Simulation summary

H₂MnFeO₄ (space group Pmc2₁) / PET-OMat-S (machine-learned potential) / frequency of the lowest Γ-point optical mode (negative values denote imaginary frequencies) -354.5 cm-1
TiBiFe₂O₆ (space group R3), under an applied pressure of 3 GPa / HSE (remark: not the ground state) / largest single-site spin moment (m_max) 3.959 μ_B
Bi₃SbTe₆, nanosheet, biaxial strain ε_∥ = +0.8% / GGA-PBEsol / VBM depth below vacuum 5.29 eV
BaSrZrTiO₆ (space group Pmmm), under an applied pressure of 4 GPa / GGA-PBE / length of lattice vector a 4.086 Å / unit-cell parameter b 5.731 Å / cell parameter along the c axis 5.737 Å / density 5.685 g/cm³ / average nearest-neighbour interatomic distance 2.168 Å / d_min(Ti–first shell) 1.964 Å